First-principles data

r2SCAN meta-GGA run on cobalt disilicide in Fm-3m, fluorite phase, (111)[11-2] shear deformation with the remaining strain components free to relax (remark: past the first instability in r2SCAN) finished: true shear stress (at 21% shear strain) = 17.2 GPa, true shear stress (at 24.5% shear strain) = 19.1 GPa, true shear stress (at 28% shear strain) = 20.1 GPa, true shear stress (at 31.5% shear strain) = 20.5 GPa, true shear stress (at 33.2% shear strain) = 20.3 GPa, true shear stress (at 35% shear strain) = 19.8 GPa
one-shot HSE06 on r2SCAN+rVV10 orbitals and geometries run on freestanding anatase-phase (I41/amd) TiO2 nanosheet with (101) faces and 6 cation layers, 2×1 cell, bare, 1 Ca_Ti + 1 V_O per 39 Å² cell, dopants in the second cation layer (remark: the same calculation in r2SCAN+rVV10 missed its lab check) finished: segregation energy from the film's middle (negative if favorable) = -0.070 eV per Ca
DFT (PBEsol) run on quartz-type germania, interstitial Ni diffusion, path: the lowest for long-range travel along one line, charge +2 (remark: a rival form or path lies close; the supercell may bias an open shell's anisotropy; not checked against measurements) finished: lowest principal value of the saddle's elastic dipole less the ground state's orientation average (positive if it expands the crystal) = -1.4 eV, middle principal value of the saddle's elastic dipole less the ground state's orientation average (positive if it expands the crystal) = -0.9 eV, highest principal value of the saddle's elastic dipole less the ground state's orientation average (positive if it expands the crystal) = 2.8 eV
HSE06-D3//r2SCAN+rVV10 run on O2 adsorbed on a free monolayer of MoSe2, coverage 0.66 per nm², intact (remark: not checked against measurements; at best metastable, as a reacted form is lower in r2SCAN+rVV10) finished: adsorption energy (negative if bound) = -0.11 eV
r2SCAN on HSE06 geometries run on baddeleyite-type hafnia, Rh_Hf center, charge 0, spin 1/2, about C1 symmetry, nucleus: Hf with 7 O at 2.04 to 2.25 Å, 3.85 Å from the atom with the most spin finished: net spin on the atom (in its Voronoi cell) = 0.004 electrons
r2SCAN with semicore states run on a-InGaZnO4 obtained at a quenching rate of 3 K ps⁻¹, O atom (bonded to 2 In, 1 Ga and 1 Zn at 1.88 to 2.25 Å), defect-free, melt-quenched sample 6 (remark: such values missed their lab check; a learned potential made the glass) finished: quadrupole coupling C_Q of ¹⁷O = -2.46 MHz
BEEF-vdW on rescaled rev-vdW-DF2 geometries run on C in a subsurface interstitial site below the mixed Si–Ti terminated (131) face of C54-phase TiSi2, axis order a < b < c, 1.4 C·nm⁻², most stable subsurface site within the first 2.15 Å (remark: the same calculation in rev-vdW-DF2 missed its lab check on pure metals; a host atom moved far off its site) finished: absorption energy (C taken from gaseous CH4 minus 2 H2, negative if exothermic) = 2.14 eV, energy relative to C on the surface = 0.34 eV
r2SCAN meta-GGA run on cubic yttria, nearest-neighbor Hf_Y–Al_Y pair, net charge -1, two Y sites with Y–O bond lengths of 2.25–2.33 Å (×6) and 2.28 Å (×6) respectively finished: Bader charge of Y (one atom 3.3 Å from the defect's centre) = 2.16 e, Bader charge of O (mean over 3 atoms 3.3 Å from the defect's centre) = -1.44 e, Bader charge of Y (one atom 3.8 Å from the defect's centre) = 2.17 e, Bader charge of Y (one atom 4.0 Å from the defect's centre) = 2.20 e, Bader charge of O (one atom 4.4 Å from the defect's centre) = -1.45 e, Bader charge of Y (one atom 4.5 Å from the defect's centre) = 2.16 e